Computed values

[r2SCAN] Sc-doped wurtzite GaN with Sc on 50% of cation sites, (0001) epitaxial film, -1% biaxial strain, alloy modeled by one Ga₂₄Sc₂₄N₄₈ SQS, polarization reversal of 48 formula units along the lowest path found without constraints (remark: not checked against measurements): energy barrier for polarization reversal = 72.2 meV per formula unit
[r2SCAN] Hf₀.₅Zr₀.₅O₂ in the polar orthorhombic Pca2_1 structure with Y replacing 3.12% and Gd replacing 3.12% of the cations, charge-balanced by vacancies on 1.56% of the O sites, stress-free, one Hf₁₅Zr₁₅YGdO₆₃ SQS, most favourable unconstrained ferroelectric reversal path identified in a cell of 32 f.u. (remark: not checked against measurements): energy barrier for polarization reversal = 42.1 meV per formula unit
[r2SCAN] orthorhombic (oIII, Pca2_1) ZrO₂ with 3.12% of its oxygen sites left vacant without charge compensation, tetragonal-phase-mediated homogeneous ferroelectric switching, Zr₃₂O₆₂ supercell, zero external stress (remark: not checked against measurements): energy barrier for polarization reversal = 42.0 meV per formula unit, energy of the switched state referenced to the as-built state, dopants staying on the same sites = 0.1 meV per formula unit, half the switched polarization along c = 53.7 μC cm⁻²
[HSE06 on r2SCAN+rVV10 geometries] B-doped wurtzite AlN with B on 4.17% of cation sites, ε = -2% (biaxial), (0001) film, Al₄₆B₂N₄₈ SQS supercell, collective wurtzite-to-wurtzite inversion via the layered-hexagonal geometry (remark: not checked against measurements): energy barrier for polarization reversal = 569.4 meV per formula unit
[HSE06 on r2SCAN+rVV10 geometries] wurtzite AlN co-doped with Zn (8.33% of cation sites) and Zr (8.33% of cation sites), stress-free, one Al₄₀Zn₄Zr₄N₄₈ SQS, homogeneous ferroelectric reversal along the path through the layered-hexagonal nonpolar reference (remark: not checked against measurements): energy barrier for polarization reversal = 185.4 meV per formula unit
[HSE06 on r2SCAN+rVV10 geometries] polar orthorhombic (Pca21) HfO2 with Ce on 12.5% of the cation sites, with the dopants filling adjacent cation planes in turn, normal to the polar phase's a axis, stress-free, Hf28Ce4O64 cell, uniform polarization reversal through the tetragonal structure (remark: not checked against measurements; the tetragonal structure is no minimum here, so the path may pass by others): energy barrier for polarization reversal = 56.3 meV per formula unit
[PBEsol] polar orthorhombic HfO₂ (Pca2₁) with N on 6.25% of anion sites, charge-compensated by vacancies on 3.12% of O sites, unclamped Hf₃₂O₅₈N₄ supercell, homogeneous polarization inversion via centrosymmetric Pbcm, O shifting across the cation planes (remark: not checked against measurements): energy barrier for polarization reversal = 191.0 meV per formula unit, energy of the switched state referenced to the as-built state, dopants staying on the same sites = 16.5 meV per formula unit, half the switched polarization along c = 76.2 μC cm⁻²
[r2SCAN+rVV10] Pca2₁ ZrO₂ with 6.25% Ge on the cation sites, uniform cation-plane-crossing switching path through Pbcm (oxygen crosses), (111) film, ε_biax = +2%, one quasirandom Zr₃₀Ge₂O₆₄ cell (remark: not checked against measurements; the polar phase is strongly distorted): energy barrier for polarization reversal = 185.0 meV per formula unit, energy of the switched state referenced to the as-built state, dopants staying on the same sites = 9.1 meV per formula unit, half the switched polarization along c = 83.3 μC cm⁻², spontaneous polarization along the film normal = 47.5 μC cm⁻²
[HSE06 on r2SCAN+rVV10 geometries] polar o-HfO₂ with 6.25% of the cations replaced by Ca and 3.12% of the O sites left vacant as compensation, stress-free, single Hf₃₀Ca₂O₆₂ special quasirandom structure, collective polarization reversal through the nonpolar tetragonal intermediate (remark: not checked against measurements; the tetragonal structure is distorted): energy barrier for polarization reversal = 51.4 meV per formula unit
[LDA] Cr-doped wurtzite AlN with Cr on 8.33% of cation sites, stress-free, one Al₄₄Cr₄N₄₈ SQS, most favourable unconstrained ferroelectric reversal path identified in a cell of 48 f.u. (remark: not checked against measurements): energy barrier for polarization reversal = 86.9 meV per formula unit
[PBEsol] polar orthorhombic (Pca21) Hf0.5Zr0.5O2 with B on 12.5% of the cation sites and compensating vacancies on 3.12% of the O sites, stress-free, one quasi-random Hf14Zr14B4O62 cell, lowest unconstrained path found for polarization reversal in 32 formula units (remark: not checked against measurements): energy barrier for polarization reversal = 61.7 meV per formula unit
[PBEsol] B-doped wurtzite Al₀.₆₇Sc₀.₃₃N with B on 8.33% of cation sites, (0001) epitaxial film, -2% biaxial strain, alloy modeled by one Al₂₈Sc₁₆B₄N₄₈ SQS, polarization reversal of 48 formula units along the lowest path found without constraints (remark: not checked against measurements): energy barrier for polarization reversal = 45.3 meV per formula unit